DFT results

rutile iridium dioxide(001), 6.4 Å thick film
functional: LDA
γ_surf: 3.18 J/m²

rhombohedral Ag2 Ba1 Ga1(11-20) [R-3m], 6.9 Å thick film
functional: optB88-vdW
remark: doubtful: it includes the strain energy of another functional's geometry
γ_surf: 0.78 J/m²